DFT results

We ran vdW-DF-C09 on CuSn5O6 [P4mm] and found that its calculated energy band gap is 0.00 eV.
We ran GGA-PBEsol on Zr3N4 [I-43d] and found that its mean nearest-neighbour distance is 2.058 Å, its a-axis length is 7.562 Å and its average of the 4 shortest interatomic distances from the Zr site is 2.058 Å.